First-principles data

gaseous BMeCl (name: chloro(methyl)boron) was studied in ωB97X-D3(BJ), where its energy of zero-point vibrations equals 1.074 eV, its ω<sub>min</sub> (harmonic) equals 61 cm^-1 and its largest harmonic wavenumber equals 3157 cm^-1.
Within RPBE//rev-vdW-DF2, the reaction Ni(CH2CHCH2)(Cp)* → Ni(CH2CHCH)(Cp)* + H* on Ni/Si-terminated NiSi(111) precovered with 2.6 Si per nm² (simulation cell of 1.16 nm² in the surface plane) (remark: the clean surface was searched harder than the layer; it binds differently on the clean surface) is found to have a change in apparent activation energy relative to the clean surface, both measured from the gas phase of -0.16 eV.
heavily silicon-doped ZnO (P63mc, 6.25% of the zinc replaced, 2.6×10²¹ dopant atoms/cm³) (neutral dopants on a regular lattice, r2SCAN cell of the dopant-free crystal, SOC off) was studied in r²SCAN (remark: not checked against measurements), where its electron–dopant coupling strength (RMS matrix element × cell volume, Δk = 0.60 Å⁻¹, 1.05 eV from the CB edge) equals 50 eV Å³.
A B atom (in B2H5; bonded to 3 H and B, and to N of the surface; one of 2 alike) of the adsorbed product of the step N-H* + B2H6 → N-B2H5* + H2 on β-Si3N4(0001) with 6.0 NH2 and 6.0 NH per nm² (coverage 0.67 per nm²) was studied in PBEsol ΔSCF on r²SCAN+rVV10 geometries (remark: its lab check passed, but had no case like this; the product may have lower forms), where its E<sub>B</sub>(B 1s) (adsorbate-free surface E<sub>vac</sub> = 0, calibrated to one experimental line) equals 193.83 eV.
Within ωB97M-V/SMD//B3LYP-D4, the second intermediate in the aqueous cleavage of the Si-O bond of Si(OSiH3)2(OCH3)-OSiH3 (a cluster model of SiO2) by HF with H3O⁺ (3 further explicit waters, etchant at 1 mol/L, its parts already together, associative path; at this point: adduct) is found to have a Wiberg index of the scissile Si–O bond to the leaving group of 0.31, a central Si atomic charge (IAO) of 1.93 e, a leaving O atom charge (IAO) of -0.83 e and a Wiberg index of the Si–F bond just formed of 0.55.
the elementary step CH2CNC* + * → CHCNC* + H* on Ru(10-15) was studied in harmonic transition-state theory on r²SCAN+rVV10//rev-vdW-DF2 (remark: the same calculation in rev-vdW-DF2 missed its lab check on barriers), where its lg(k<sub>fwd</sub>/s⁻¹) at 200 °C equals 4.7, its lg(k<sub>fwd</sub>/s⁻¹) at 300 °C equals 6.2, its lg(k<sub>fwd</sub>/s⁻¹) at 400 °C equals 7.3 and its log10 of the reverse rate coefficient in s⁻¹ per surface site at 300 °C, for unit coverages of the reacting species equals 3.9.
Within GGA-PBEsol, the band of the symmetric C-H stretch of CH3 bonded to Si (one mode per cell) at the reacting site after the step SiH3CH3(g) → SiH2CH3* + H* (at the two atoms of one dimer (bare Si and bare Si)) on silicon (001) (clean, 2x1 reconstruction) (lateral cell size 2.4 nm²) (remark: not checked against measurements; the product may have lower forms; rough, from few k-points) is found to have a per-cell infrared absorption intensity summed over x and y in the surface plane of 3.4 km/mol.
Within HSE06 on r²SCAN geometries, an O atom (neighbours Zn at 1.85 Å (which has 3 O), Ga at 1.91 Å (4 O), In at 2.21 Å (6 O), In at 2.41 Å (6 O); 2.69 Å from the defect) at interstitial H (charge 0; as H on metal; nearest metals Zn at 1.8 Å, Zn at 1.8 Å, Zn at 2.8 Å, Ga at 3.1 Å and Ga at 3.1 Å) in underdense amorphous InGaZnO<sub>4</sub> of density 5.53 g/cm³ (remark: a learned potential made the glass; the structure isn't a minimum in HSE06; this form is never the stable one in HSE06) is found to have a ¹⁷O isotropic hyperfine coupling constant of -12.6 MHz, an oxygen-17 principal hyperfine parameter A of smallest magnitude of -2.2 MHz, a principal ¹⁷O hyperfine coupling constant of intermediate magnitude of -2.3 MHz and a ¹⁷O hyperfine coupling A<sub>zz</sub> (largest-magnitude principal value) of -33.2 MHz.
the gas-phase reaction AlMe2Cl + NH3 → AlMeCl(NH2) + CH4 was studied in ωB97M(2)//PBE0-D3(BJ) (remark: not checked against measurements), where its ΔrH(298 K) equals -96.2 kJ mol⁻¹.
A Zn atom (neighbours O at 1.95, 1.97, 2.00 and 2.04 Å; nearest metal Ga at 2.97 Å; 2.4 Å from the defect) at an O vacancy holding one H (charge 0; as H on metal; the missing O was bonded to 2 Ga and 1 Zn; nearest metals Zn at 1.8 Å, Ga at 1.9 Å, Zn at 2.5 Å, Ga at 2.8 Å and Ga at 3.3 Å) in amorphous ternary oxide containing gallium and zinc in a mole ratio of 1 to 1 was studied in LAK on r²SCAN geometries (remark: a learned potential made the glass; this form is never the stable one in HSE06), where its s-projected atomic spin population (PAW sphere) equals 0.003 electrons, its spin-up minus spin-down p occupancy of the atom's PAW sphere equals 0.002 electrons and its local d spin magnetization in the PAW sphere equals 0.002 electrons.
Within r²SCAN+rVV10, the reaction O-H* + MoF6 → O-MoF5* + HF on a-WO<sub>3</sub> surface (4.1 OH nm⁻²) representing the native oxide of tungsten (lateral cell area: 1.46 nm²) (remark: one patch of a glass that a learned potential made) is found to have a lower bound on ν<sub>imag</sub> of the transition state of 259 cm^-1.
rock salt GaN with Ca on 4.17% of the cation sites and Nb on 2.08% of the cation sites (stress-free, one quasi-random Ga45Ca2NbN48 cell) was studied in GGA-PBEsol (remark: the same calculation in r2SCAN+rVV10 missed its lab check), where its energy difference from the wurtzite phase, E − E<sub>wurtzite</sub> equals 734.6 meV per formula unit.
CH<sub>2</sub>C_ads → CHC_ads + H_ads on silicon-terminated CoSi<sub>2</sub>(111) was studied in rev-vdW-DF2, where its TS C···H distance (bond cleavage) equals 1.51 angstrom, its rigid-slab imaginary frequency at the first-order saddle point, given as a positive number equals 821 cm^-1, its net adsorbate charge at the transition state from Bader analysis equals -2.13 e and its zero-point energy contribution to the forward activation barrier equals -0.11 eV.
Within r²SCAN, Rh (elemental rhodium) [Fm-3m] (fully relaxed (110)[001] shear deformation) (remark: run without spin, though a magnetic state lies lower at the highest stress; past the first instability in r2SCAN) is found to have a strain perpendicular to the slip plane at a shear strain of 14% of 0.8 %, a strain perpendicular to the slip plane at a shear strain of 17.5% of 1.2 %, a strain perpendicular to the slip plane at a shear strain of 21% of 1.6 %, a strain perpendicular to the slip plane at a shear strain of 24.5% of 2.0 %, a strain perpendicular to the slip plane at a shear strain of 28% of 2.2 % and a strain perpendicular to the slip plane at a shear strain of 29.8% of 2.2 %.
the reaction Pt(CH3)3Cp(g) + 2 H2(g) → Pt(s) + CpH(g) + 3 CH4(g) was studied in RPBE//rev-vdW-DF2 (remark: this method missed its lab check, putting depositions too far uphill), where its reaction energy (electronic) equals -3.58 eV, its Δ<sub>r</sub>G at 200 °C, p<sub>i</sub> = 1 bar for every gas equals -3.97 eV, its Δ<sub>r</sub>G at 300 °C, p<sub>i</sub> = 1 bar for every gas equals -4.09 eV and its Δ<sub>r</sub>G at 400 °C, p<sub>i</sub> = 1 bar for every gas equals -4.20 eV.
A Zn atom (neighbours O at 1.91, 1.95 and 2.02 Å; H at 1.72 Å; nearest metal Zn at 2.98 Å; 1.72 Å from the defect) at an O vacancy holding two H (charge +2; as one H on metal and a hydroxyl; the missing O was bonded to 1 In, 1 Ga and 2 Zn; nearest metals In at 1.8 Å, Zn at 2.0 Å, Zn at 2.2 Å, Ga at 2.4 Å and Zn at 3.6 Å) in amorphous multicomponent oxide with In, Ga and Zn cations in a mole ratio of 2:1:1 was studied in r²SCAN (remark: not checked against measurements; a learned potential made the glass; without the cell's charged background, about 0.2 eV higher per unit of positive charge; with the core hole its sign may differ), where its Zn 1s binding energy shift in the initial-state approximation, relative to the Zn mean in the pristine film equals 0.62 eV and its Zn 1s binding energy shift in the initial-state approximation, relative to the same atom without the defect equals 0.56 eV.
Gallium on the arsenic site in As<sub>2</sub>Se<sub>3</sub> (diarsenic triselenide) [C2/m] (4i lattice site, nearest-neighbour shell of 6 Se atoms, mean separation 2.68 Å) was studied in DD-RSH-CAM (remark: a further charge may be stable; this method missed its lab check), where its single stable charge state of the dopant equals 0.00 e.
The reaction CH3* → CH2* + H* (decomposition of an adsorbed fragment; the group's H moves to a surface C atom that is bonded to its site) at the two atoms of one dimer (C-CH3 and bare C) on otherwise H-covered diamond(001)-2×1 (1.01 nm² slab cell) was studied in RPBE//r²SCAN+rVV10 (remark: not checked against measurements), where its reaction energy equals -0.21 eV.
Ta(NH<sub>3</sub>)* → Ta(NH<sub>2</sub>)* + H* on the N-terminated ε-TaN(10-11) surface was studied in harmonic transition-state theory on r²SCAN+rVV10//rev-vdW-DF2 (remark: the same calculation in rev-vdW-DF2 missed its lab check on barriers; the barrier may be too low, as DFT didn't follow the whole path), where its lg(k<sub>fwd</sub>/s⁻¹) at 200 °C equals 10.5, its lg(k<sub>fwd</sub>/s⁻¹) at 300 °C equals 10.8, its lg(k<sub>fwd</sub>/s⁻¹) at 400 °C equals 11.0 and its log10 of the reverse rate coefficient in s⁻¹ per surface site at 300 °C, for unit coverages of the reacting species equals -2.3.
Within transition-state theory on rev-vdW-DF2//r²SCAN+rVV10, the reaction Ru(tmm)(CO)3 → Ru(tmm)(CO)2* + CO (Ru(tmm)(CO)3 = tricarbonyl(trimethylenemethane)ruthenium) at a full inhibitor layer of butylphosphonic acid (bound by BuPO3H2 + OH* → PC4H10O3* + H2O; 4.5 per nm²) on hydroxylated m-ZrO<sub>2</sub>(-111) slab carrying 4.5 bridging OH per nm² (in-plane cell area 1.33 nm², pressure of the gas 10 Pa) (remark: not checked against measurements; a surface atom is drawn up, over an unknown barrier; from a constrained structure, not a true saddle; the reference layer relaxed to a lower form; with estimated vibrations) is found to have a log k (base 10, k in s⁻¹) for the surface reaction from the adsorbed state at 250 °C of -71.9.
Within ωB97M-V//PBE0-D3(BJ), the gas-phase reaction TiCl3(StBu) → TiCl3 + StBu (remark: not checked against measurements; unsure, as CCSD(T) disagrees) is found to have a BDE at 298 K of 240.3 kJ mol⁻¹, a Δ<sub>r</sub>G (298 K, 1 bar) of 187 kJ mol⁻¹, a Δ<sub>r</sub>G (500 K, 1 bar) of 149 kJ mol⁻¹ and a Δ<sub>r</sub>G (700 K, 1 bar) of 112 kJ mol⁻¹.
Within rev-vdW-DF2, a single Rh adatom on bare WC(0001), ending in W (remark: the same calculation in r2SCAN+rVV10 missed its lab check on metal adatoms) is found to have an adsorption energy relative to the free atom (negative = bound) of -6.314 eV.
Within HSE, a lithium interstitial defect in CuAu-type In<sub>0.5</sub>Ga<sub>0.5</sub>As (chemically ordered alloy, most stable configuration on the diffusion path) (remark: a rival form or path lies close; not checked against measurements) is found to have a relaxation volume ΔV<sub>rel</sub> of the +1 charge state, Fermi energy at the valence band edge of 9.8 Å³ and an Ω<sub>rel</sub> for q = +1 with E<sub>F</sub> at the conduction-band minimum of 26.5 Å³.
Within PBE0-D3(BJ), gaseous SnCl2(OH)2 is found to have a dipole moment of the molecule, μ of 0.63 D, an E(HOMO) of -9.53 eV, a computed HOMO/LUMO gap, ΔE<sub>H</sub>-L of 7.03 eV, a ZPE correction to the electronic energy of 75.4 kJ mol⁻¹, a S°(298 K) of 390 J/(mol K) and a harmonic vibrational frequency of the most intense IR band of 3893 cm^-1.
Within HSE, an arsenic interstitial defect in zinc-blende Ge<sub>0.5</sub>Si<sub>0.5</sub> (remark: a lower state may be missing; this method missed its lab check on levels) is found to have a ZPL position for electron capture by a center of charge +1 of 0.58 eV, a relaxation energy for electron capture in charge state +1 of 0.23 eV, an avg. phonon energy (e⁻ capture at q = +1) of 22 meV, a lower bound on the Huang–Rhys factor S for electron capture in charge state +1 of 10.7, a classical ΔE<sub>b</sub> for nonradiative electron capture at charge +1 of 0.13 eV and a photoluminescence peak energy for radiative recombination of a conduction-band electron with the defect in charge state +1 of 0.35 eV.
HI* + O* → OH* + I* on RhAl (110), mixed Al–Rh terminated surface was studied in harmonic transition-state theory on optB88-vdW//rev-vdW-DF2 (remark: the same calculation in rev-vdW-DF2 missed its lab check on barriers), where its log10 k<sub>fwd</sub> (s⁻¹ per site, unit coverages) at 200 °C equals 13.0, its log10 k<sub>fwd</sub> (s⁻¹ per site, unit coverages) at 300 °C equals 12.9, its log10 k<sub>fwd</sub> (s⁻¹ per site, unit coverages) at 400 °C equals 12.9 and its log10 of the reverse rate coefficient in s⁻¹ per surface site at 300 °C, for unit coverages of the reacting species equals 2.0.
a two-atom system of uncharged Cd and Ir in free space (lowest state found, φ defined by V(r) = (Z_1Z_2e²/4πε_0r)φ(r)) was studied in scalar-relativistic r²SCAN (remark: not checked against measurements), where its screening function at an interatomic distance of 0.9 Å equals 0.00761 and its screening function at an interatomic distance of 1 Å equals 0.00529.
Within HSE06 on r²SCAN geometries, an O atom (bonded to 4 In; 3.15 Å from the defect) at an O vacancy holding two H (charge 0; as two H on metals; the missing O was bonded to 4 In; nearest metals In at 2.0 Å, In at 2.1 Å, In at 2.9 Å, In at 3.2 Å and In at 3.6 Å) in amorphous In2O3 (remark: such values missed their lab check; a learned potential made the glass; the structure isn't a minimum in HSE06) is found to have a ¹⁷O QCC (C_Q) of -1.53 MHz.
(111) cleavage through a layer of substitutional Bi on Al sites in Al (aluminium) [Fm-3m] (Bi areal density 3.63 nm⁻², i.e. 1 per 4 in-plane primitive cells, uncharged cell, interlayer spacing 2.30 Å at the cut) was studied in RPBE on rescaled r²SCAN geometries (remark: not checked against measurements; the guests' form in the crystal is probably only metastable), where its relaxed work of separation W<sub>sep</sub> (both surfaces combined) equals 0.396 J m⁻².
Within ωB97X-D3(BJ), gaseous PHBr2⁻ (doublet, anion of: dibromophosphine) is found to have an energy of zero-point vibrations of 0.247 eV.
the fragmentation of Ta(CH<sub>3</sub>C(CH<sub>2</sub>)CH<sub>3</sub>)Br<sub>4</sub> into TaBr<sub>4</sub> and CH<sub>3</sub>C(CH<sub>2</sub>)CH<sub>3</sub> (all adsorbed) on the aluminum-terminated (110) facet of Al<sub>3</sub>Ta was studied in optB88-vdW//rev-vdW-DF2 (remark: this method puts whole depositions too far uphill), where its ΔE<sub>r</sub> (each adsorbed species calculated separately) equals -0.95 eV.
Interstitial C in beta-Ga2O3 [C2/m] (in the lowest form on its migration path) was studied in HSE (remark: not checked against measurements), where its P<sub>min</sub> (q = 0), lowest principal value of the elastic dipole tensor P<sub>ij</sub> (P > 0 for expansion) equals 9.4 eV, its median of the three elastic dipole tensor eigenvalues for the defect with charge 0 (positive when the crystal tends to expand) equals 13.3 eV and its largest principal value of the elastic dipole tensor in charge state 0 (positive for lattice expansion) equals 23.7 eV.